Simulation summary

vdW-DF2 run on RuO4 adsorbed on bare Cu(100), coverage 0.99 per nm², intact finished: shortest bond from adsorbate O to surface Cu = 1.98 Å